{"formula": "YNi₅Sn₂", "sg": "Immm", "xc": "DFT-r2SCAN", "avg. Bader charge (Y) [e]": 1.71, "avg. Bader charge (Ni) [e]": -0.40, "avg. Bader charge (Sn) [e]": 0.15}
{"formula": "Ca₆Au₂N₃Cl", "sg": "P-3m1", "xc": "DFT-r2SCAN", "avg. Bader charge (Ca) [e]": 1.42, "avg. Bader charge (Au) [e]": -0.85, "avg. Bader charge (N) [e]": -1.99, "avg. Bader charge (Cl) [e]": -0.87}
{"formula": "Sm₃Cu₄Ge₄", "sg": "Immm", "xc": "DFT-r2SCAN", "avg. Bader charge (Sm) [e]": 1.51, "avg. Bader charge (Cu) [e]": -0.22, "avg. Bader charge (Ge) [e]": -0.92}
{"formula": "Y₁₂Co₆Al", "sg": "Im-3", "xc": "DFT-r2SCAN", "avg. Bader charge (Y) [e]": 1.24, "avg. Bader charge (Co) [e]": -1.83, "avg. Bader charge (Al) [e]": -2.49}
{"formula": "SrCr₅Se₈", "sg": "Cm", "xc": "DFT-r2SCAN", "avg. Bader charge (Sr) [e]": 1.54, "avg. Bader charge (Cr) [e]": 1.23, "avg. Bader charge (Se) [e]": -0.96}
{"formula": "MgPtZn", "sg": "Imma", "xc": "DFT-r2SCAN", "avg. Bader charge (Mg) [e]": 1.60, "avg. Bader charge (Pt) [e]": -1.69, "avg. Bader charge (Zn) [e]": 0.09}
{"formula": "Na4(SeO4)2·3H2O", "sg": "Fdd2", "xc": "DFT-r2SCAN", "avg. Bader charge (Na) [e]": 0.90, "avg. Bader charge (H) [e]": 0.62, "avg. Bader charge (Se) [e]": 2.97, "avg. Bader charge (O) [e]": -1.20}
{"formula": "SrRh₂", "sg": "P6₃/mmc", "xc": "DFT-r2SCAN", "avg. Bader charge (Sr) [e]": 1.28, "avg. Bader charge (Rh) [e]": -0.64}